Formula & Space group & System & Functional & Remark & ⁹⁵Mo nuclear quadrupole coupling constant [MHz] \\
\hline
wurtzite GaN & P63mc & interstitial Mo, charge +3, spin 3/2, about Cs symmetry, nucleus: Mo with 6 N at 2.04 to 2.45 Å and 5 Ga at 2.44 to 2.69 Å, part of the defect and with the most spin & r²SCAN on HSE06 geometries & not checked against measurements & 0.95 \\